DFT results

With r2SCAN with HSE06's shift, we obtain for amorphous Ti88Pb12 oxide (remark: a learned potential made the glass) a calculated E_Tauc of 3.87 eV and a refractive index at 633 nm of 2.399.